Calculated properties

We ran HSE06 on a neutral Cu interstitial in GeO2 (space group Ima2) (36-atom cell) and found that its calculated largest energy gap near the Fermi level is 2.656 eV and its calculated energy gap between occupied and unoccupied states is 0.000 eV. In experiments on undoped GeO2 (rutile, P42/mnm), the optical gap is 5.35 eV (direct-allowed transition).
We ran PET-OMat-S (machine-learned potential) on Te substituting for In in InBi (space group P4/nmm) (1 in 16) (remark: doubtful: it relaxed to a cell whose proportions differ from the given one's by over 8%) and found that its substitution energy is 0.22 eV.
We ran optPBE-vdW on monoclinic YCuS2 (space group P21/c) and found that its calculated largest energy gap near the Fermi level is 1.295 eV and its calculated energy gap between occupied and unoccupied states is 1.295 eV.
When monoclinic Bi2Se3O10 (space group C2/c) is calculated with LDA (remark: doubtful: it includes the strain energy of another functional's geometry), the E_form is -1.24 eV atom⁻¹.
We ran PBEsol+SOC on a neutral missing zinc atom in hexagonal MgCdZnO3 (space group P63mc) (48-atom supercell) (remark: doubtful: the moment doesn't fit the electron count, so bands are partly filled on this k-mesh) and found that its net spin magnetisation per cell is 1.672 Bohr magnetons, its largest on-site spin moment is 0.378 Bohr magnetons and its maximum magnitude of the site-projected orbital moment is 0.007 Bohr magnetons.
When tetragonal HfZrSn2S8 (space group I-4m2) is calculated with r2SCAN+D3(BJ)-ATM, the E_form is -1.04 eV atom⁻¹.
When a (11-20)-oriented trigonal VCo2NiSi5 surface (space group P3m1) (5.6 Å thick film) is calculated with r2SCAN, the average nearest-neighbor distance is 2.268 Å, the separation of the film's two opposite outermost atomic planes is 3.955 Å and the min. internuclear distance is 2.242 Å.
We ran SevenNet-l3i5 (machine-learned potential) on monoclinic Ni3MoAl2B4 (space group Cm) (remark: doubtful: it relaxed to a cell whose proportions differ from the given one's by over 8%) and found that its E_form is -0.29 eV atom⁻¹.
When tetragonal SrAl2S4 (space group I422) is calculated with HSE12, the average electron effective mass is 0.53 m0.
We ran mBEEF on a (001)-oriented monoclinic RbAuBr4 surface (space group P21/c) (17.5 Å thick film) (remark: doubtful: it includes the strain energy of another functional's geometry) and found that its specific surface energy is 0.10 J/m².
When a (11-20)-oriented rhombohedral BaSnO3 surface (space group R-3) (8.5 Å thick film) is calculated with HSE12, the E_vac − E_CBM is 2.33 eV. In experiments on BaSnO3 (Pm-3m), the electron affinity is 3.91 eV.
When a (110)-oriented tetragonal Hf4C3N surface (space group P4/mmm) (9.2 Å thick film) is calculated with rev-vdW-DF2 (remark: doubtful: it includes the strain energy of another functional's geometry), the specific surface energy is 2.15 J/m².